Simulation summary

- H at the (11-24)[1-100] symmetric tilt boundary in hexagonal close-packed Ru, GB solute coverage = 1.55 atoms nm⁻²: r2SCAN meta-GGA (remark: this method missed its lab check) min. E_seg, E(most stable segregation site) − E(most stable site in bulk Ru) -0.40 eV
- amorphous InGaZnO4 with 6.9 OH per nm², Al atom (bonded to 3 C, and to O of the surface) of intact adsorbed AlEt3, coverage 0.86 per nm²: PBEsol ΔSCF on r²SCAN+rVV10 geometries (remark: not checked against measurements; one small patch, and a learned potential made the glass; the surface is metastable, as it has a lower form; at best metastable, as a reacted form is lower) Al 2p3/2 binding energy shift with respect to Al bound to 3 C in gas-phase triethylaluminum -2.25 eV
- α-quartz SiO2 (P3_221, No. 154), F incorporated on the O sublattice next to F incorporated on the O sublattice, charge -1, spin 1/2, about C1 symmetry, nucleus: Si with 3 O at 1.65 to 1.68 Å and 1 Si at 2.35 Å, 2.35 Å from the atom with the most spin: PBEsol on HSE06 geometries (remark: this charge is never the stable one) spin density integrated over the atom's Voronoi cell 0.234 electrons
- one Al atom on free-standing pristine monolayer 1H-MoSe2, where it lands, in a periodic sheet of 81 atoms: r²SCAN+rVV10 (remark: the spin state depends on the k-mesh) highest occupied molecular orbital (HOMO) energy with respect to the vacuum on the atom's side of the sheet -3.98 eV, LUMO energy relative to the vacuum level on the atom's side -3.88 eV
- anatase TiO2 (I41/amd), interstitial B, in the growth that favours it most, with chemical potentials relative to the elements of -0.57 eV for B: r²SCAN with HSE06 band edges + a hydrogenic model with r²SCAN's band mass (remark: a lower state may be missing; not checked against measurements) defect formation energy of the +2 charge state for EF at the valence band edge -6.19 eV, defect formation energy of the +1 charge state for EF at the valence band edge -2.58 eV, defect formation energy of the 0 charge state for EF at the valence band edge 1.05 eV
- polycrystalline bcc W interconnect line with a 1 nm nonconducting liner, trench twice as deep as wide, 295 K, diffuse walls, grain length three times the conductor's width: PBEsol + spin-orbit coupling + a Boltzmann-Landauer line model (remark: not checked against measurements; some of the line model's inputs missed their lab checks) interconnect line resistance per unit length, trench width 12 nm 748 Ω/μm
- solid Al(C4H14BN2)2H (C4H14BN2 has SMILES CN(C)[BH2-]N(C)C), molecular crystal, space group Pnn2, 2 formula units per primitive cell, an ordered model of a disordered crystal: r²SCAN+rVV10//rev-vdW-DF2 (remark: the same calculation in rev-vdW-DF2 missed its lab check on differences between like compounds) electronic sublimation energy (no vibrational corrections) 108.6 kJ/mol, molar sublimation enthalpy Δ_subH_m(298 K) 105.1 kJ/mol
- H-covered Si(001)-2×1, strained by −1.5% in its plane, reaction Ge2H6(g) + H* → GeH3* + GeH4(g) (exchange with a surface group; the molecule's Ge atom gives one of its own H atoms to the leaving group, and takes the surface's) at a surface Si atom, surface cell area 2.29 nm²: ωB97M-V//r²SCAN+rVV10 (remark: not checked against measurements) ΔE‡ (from the adsorbed state) 1.91 eV, transition-state energy relative to the separated reactants 1.45 eV, Eb,rev referenced to the adsorbed products 1.81 eV, overall energy barrier including desorption (largest rise from any state to a later one) 1.91 eV
- Al–F bond cleavage in adsorbed AlF on Rh(111), leaving Al* and F*: rev-vdW-DF2 aluminum-fluorine distance in the activated complex (bond being broken) 3.69 angstrom, ν‡ (magnitude of the imaginary frequency, fixed slab) 74 1/cm, net Bader charge of the adsorbate at the transition state 0.61 e, zero-point vibrational energy correction to the forward reaction barrier -0.03 eV
- Mo(110) with 3.6×10¹⁴ F/cm² on its terrace, etch step *MoO + *F → MoOF(g) (the Mo is an adatom, and takes F from the terrace), surface unit cell of 1.12 nm²: rev-vdW-DF2//r²SCAN+rVV10 (remark: not checked against measurements; the open-shell product is less sure) overall barrier including desorption (largest rise from any state to a later one) 5.42 eV
- a free-standing (110) film of 10 cation layers cut from rock salt (Fm-3m) MgO, 2×2 cell, with 1 × (O replaced by 2 Cl) on each face per 50 Å² cell: one-shot HSE06 on r²SCAN+rVV10 orbitals and geometries (remark: not checked against measurements) surface energy σ (mean of both faces, relative to the crystal and free HCl and H2O at 0 K) 1.34 J/m2, energy relative to the bulk rock salt (Fm-3m) phase and free HCl and H2O at 0 K 207.1 meV per cation, substitution energy per O replaced with 2 Cl, relative to the clean slab, with HCl as reactant and H2O as by-product (negative if exothermic) -3.316 eV, ionization energy shift with respect to the bare film (referenced to the bulk band edge, average of both faces) 1.28 eV
- amorphous Si3N4 with 4.3 NH2 and 4.3 NH per nm², reaction NH2* + PhCOOH → C7H5O2* + NH3 (PhCOOH = benzoic acid), 1.16 nm² cell, gas at 10 Pa: transition-state theory on rev-vdW-DF2//r²SCAN+rVV10 (remark: this method missed its lab check on sticking probabilities; its edge-sharing tetrahedra may be unusually reactive; one patch of a glass that a learned potential made; the slab has a lower form) Arrhenius activation energy at 250 °C, relative to the adsorbed state 0.94 eV, base-10 logarithm of the unimolecular rate constant from the adsorbed state in s⁻¹ at 250 °C 3.8, log10 of the back-reaction rate constant in s⁻¹ at 250 °C 4.2, log10 of the reaction probability at 250 °C -4.5
- ZrO2 (Pca21), Li on Zr's site: HSE06 hybrid DFT (remark: this charge state isn't settled) closest lithium–oxygen distance, charge state +3 1.82 angstrom, off-center displacement of Li (charge state +3) 0.73 angstrom, closest lithium–oxygen distance, charge state +2 1.89 angstrom, off-center displacement of Li (charge state +2) 0.75 angstrom